| Compound | Space group | Method | Result |
|---|---|---|---|
| NaSrBiCl₆ | P3̄1c, #163 | r2SCAN shifted to the HSE06 gap+SOC | direct absorption onset at α = 1 μm⁻¹ 4.01 eV; calculated absorption edge offset above Eg 0.01 eV; direct absorption onset at α = 10 μm⁻¹ 4.01 eV; α_dir(589 nm) 0.00 per μm; limiting efficiency of a 0.5-micrometre-thick solar cell based on the direct absorption spectrum 0.0 % |
| HoCuSi | P6₃/mmc, #194 | r²SCAN | EFG tensor eigenvalue Vzz for Cu 7.32 ×10²¹ V/m²; EFG asymmetry (Cu) 0.00; magnitude of the Cu quadrupole coupling constant 38.9 MHz; highest NQR transition frequency for Cu 19.5 MHz; EFG tensor eigenvalue Vzz for Si 0.40 ×10²¹ V/m²; EFG asymmetry (Si) 0.00 |
| Dy₂AuAl₆Si₄ | R3̄m, #166 | r²SCAN | Dy 5d partial density of states at the Fermi level per eV per Dy atom 0.51; Au 5d partial density of states at the Fermi level per eV per Au atom 0.023; Al 3p partial density of states at the Fermi level per eV per Al atom 0.12; Si 3p partial density of states at the Fermi level per eV per Si atom 0.11 |
| HfTi₂Sn | Cmcm, #63 | r²SCAN | intraband plasma frequency 2.52 eV; root-mean-square Fermi velocity 3.13 ×10⁵ m/s; resistivity–mean free path product (ρλ) 26.5 ×10⁻¹⁶ Ω m²; smallest principal plasma frequency 2.17 eV; max. plasma freq. 2.83 eV; best-axis ρλ 19.4 ×10⁻¹⁶ Ω m² |
| ThOs₂Si₂ | I4/mmm, #139 | r²SCAN | 6d orbital population per Th atom (occupied states) 2.7; barycentre of the filled part of the Th 6d band referenced to the Fermi energy -3.13 eV; 5f orbital population per Th atom (occupied states) 0.6; barycentre of the filled part of the Th 5f band referenced to the Fermi energy -2.10 eV; 5d orbital population per Os atom (occupied states) 7.2; barycentre of the filled part of the Os 5d band referenced to the Fermi energy -2.79 eV |
| Na₃Ag₃CuF₈ | C2/m, #12 | r²SCAN | electron effective mass m* 11.00 m0 |
| CuNb₂S₆ | C2/m, #12 | r2SCAN+rVV10 | dNN(Cu–S) 2.25 Å; dNN(Nb–S) 2.48 Å |
| Ti₃GeO | Cmcm, #63 | r²SCAN | stiffness coefficient c44 97.6 GPa; stiffness coefficient c55 109 GPa; stiffness coefficient c66 134 GPa |
| BS2F3 | C2/c | r2SCAN+rVV10 | effective mass of electrons at an angle of 16° to the crystallographic c axis 1.5 m0; electron effective mass along the b axis 2.6 m0; effective mass of electrons at an angle of 16° to the normal of the (100) plane 3.8 m0 |
| CaCuMg₁₄O₁₆ | Pmmm, #47 | r2SCAN shifted to the HSE06 gap | direct absorption onset at α = 1 μm⁻¹ 3.44 eV; calculated absorption edge offset above Eg 0.03 eV; direct absorption onset at α = 10 μm⁻¹ 3.52 eV; α_dir(589 nm) 0.00 per μm; limiting efficiency of a 0.5-micrometre-thick solar cell based on the direct absorption spectrum 0.9 % |
| LaMoBO₆ | P2₁/c, #14 | r²SCAN | rigidity modulus 37.3 GPa; Young's modulus E 99.8 GPa; negative ratio of transverse to axial strain 0.34; volumetric mass density 4.90 g cm⁻³; modulus of hydrostatic compression 102 GPa; universal elastic anisotropy (AU) 0.73 |
| Ba₂Ca₂Bi₃ | C2/m, #12 | r2SCAN shifted to the HSE06 gap+SOC | static index of refraction (electronic only) 3.25; electronic contribution to the dielectric constant 10.6; real refractive index (589 nm) 3.53; birefringence Δn at long wavelengths 0.561; birefringence at a wavelength of 589 nm 0.417; direct absorption onset at α = 1 μm⁻¹ 0.75 eV |
| CaNiO₃ | R3̄c, #167 | r2SCAN+U | Im ε_inter at ħω = 0.5 eV 39; Im ε_inter at ħω = 0.75 eV 21; Im ε_inter at ħω = 1 eV 14; Im ε_inter at ħω = 1.25 eV 16; Im ε_inter at ħω = 1.5 eV 13; Im ε_inter at ħω = 2 eV 8.7 |
| TlGaCl5 | P-1 | r2SCAN+rVV10 | E_f -1.23 eV per atom |
| U₂N₂S | P3̄m1, #164 | r²SCAN | average partial charge on uranium by Bader partitioning 2.20 e; average partial charge on nitrogen by Bader partitioning -1.56 e; average partial charge on sulfur by Bader partitioning -1.27 e |
| CrNiAl₂ | P4/mmm, #123 | r²SCAN | avg. Bader vol. (Cr) 15.3 Å³; avg. Bader vol. (Ni) 18.3 Å³; avg. Bader vol. (Al) 9.0 Å³ |